{"formula": "(111) Pd3Se4 surface", "sg": "Fd-3m", "xc": "r²SCAN", "surface energy [J/m²]": 0.51}
{"formula": "(101) As15Te2S16Br15 surface", "sg": "P1", "xc": "r2SCAN+rVV10", "surface energy [J/m²]": 0.16}
{"formula": "TlSr16Bi8Sc6RhO48", "sg": "P-1", "case": "(1-10) surface", "xc": "r²SCAN", "remark": "may be polar", "surface energy [J/m²]": 1.16}
{"formula": "(210) Ti3Os2SnO surface", "sg": "Fd-3m", "xc": "r²SCAN", "surface energy [J/m²]": 1.81}
{"formula": "YOsIr", "sg": "Imma", "case": "(211) surface", "xc": "r²SCAN", "surface energy [J/m²]": 2.20}
{"formula": "(010) Sr15HgSn8O32 surface", "sg": "Pm", "xc": "r²SCAN", "surface energy [J/m²]": 1.00}
{"formula": "(101) Ce2Ta2C3 surface", "sg": "C2/m", "xc": "r²SCAN", "surface energy [J/m²]": 1.66}
{"formula": "(001) Hf2Ta4Rh5Ir2Sb7 surface", "sg": "C2", "xc": "r²SCAN", "surface energy [J/m²]": 1.48}
{"formula": "(11-22) LaNi2Rh3 surface", "sg": "P6/mmm", "case": "NSP calculation", "xc": "r²SCAN", "surface energy [J/m²]": 2.10}
{"formula": "(101) Cu(NO3)2 surface", "sg": "P41212", "xc": "r2SCAN+U+rVV10", "remark": "perhaps lowered by a distortion", "surface energy [J/m²]": 0.07}
{"formula": "(100) BeInAlSiP4 surface", "sg": "I-4", "xc": "r²SCAN", "surface energy [J/m²]": 1.27}
{"formula": "Sc4TiGe3", "sg": "P-31m", "case": "(2-1-12) surface", "xc": "r²SCAN", "surface energy [J/m²]": 1.48}
{"formula": "(01-12) L1₁-ordered PtCu surface", "xc": "r²SCAN", "surface energy [J/m²]": 1.71}
{"formula": "(11-22) Hf5Sn3 surface", "sg": "P63/mcm", "xc": "r²SCAN", "surface energy [J/m²]": 1.58}
{"formula": "(0001) KNbTe2 surface", "sg": "P63/mmc", "xc": "r²SCAN", "surface energy [J/m²]": 0.48}
{"formula": "(001) ScMo3 surface", "sg": "P4/nmm", "xc": "r²SCAN", "surface energy [J/m²]": 0.84}
{"formula": "(10-11) HfTiMo surface", "sg": "P3m1", "xc": "r²SCAN", "surface energy [J/m²]": 2.14}
{"formula": "(101) La2MgO2Se2 surface", "sg": "P42/nmc", "xc": "r2SCAN+rVV10", "surface energy [J/m²]": 1.01}
{"formula": "Fe9Zn", "sg": "Cmmm", "case": "(001) surface", "xc": "r²SCAN", "surface energy [J/m²]": 1.71}
{"formula": "(110) K2PdSb2 surface", "sg": "Cmcm", "xc": "r²SCAN", "surface energy [J/m²]": 0.22}
{"formula": "(001) NiFe2O4 surface", "sg": "I-42d", "xc": "r²SCAN", "remark": "may be polar", "surface energy [J/m²]": 1.56}
{"formula": "(20-21) Co5Rh6Ge surface", "sg": "P-3m1", "xc": "r²SCAN", "surface energy [J/m²]": 1.77}
{"formula": "Ga16Sn7GeO40", "sg": "Pmm2", "case": "(010) surface", "xc": "r²SCAN", "surface energy [J/m²]": 1.09}
{"formula": "(010) Ac2GaN3 surface", "sg": "C2/c", "xc": "r²SCAN", "surface energy [J/m²]": 0.97}
{"formula": "(001) TlInSe2 surface", "sg": "C2/c", "xc": "r2SCAN+rVV10", "surface energy [J/m²]": 0.25}
{"formula": "(21-31) Ga5Al3GeO14 surface", "sg": "R3", "xc": "r²SCAN", "surface energy [J/m²]": 1.51}
{"formula": "(10-14) ScThN2 surface", "sg": "R-3m", "xc": "r²SCAN", "surface energy [J/m²]": 1.01}
{"formula": "WO2F2", "sg": "Cmcm", "case": "(001) surface", "xc": "r2SCAN+rVV10", "surface energy [J/m²]": 0.21}
{"formula": "(001) Co3Ta2Te10 surface", "sg": "C2/m", "case": "NSP calculation", "xc": "r2SCAN+rVV10", "surface energy [J/m²]": 0.21}
{"formula": "(20-21) Sc2InN surface", "sg": "P63/mmc", "xc": "r²SCAN", "surface energy [J/m²]": 1.30}
{"formula": "GeMoO4", "sg": "P21/c", "case": "(11-1) surface", "xc": "r2SCAN+U", "surface energy [J/m²]": 1.37}
{"formula": "(101) Tl2C2O4 surface", "sg": "Pbam", "xc": "r2SCAN+rVV10", "surface energy [J/m²]": 0.30}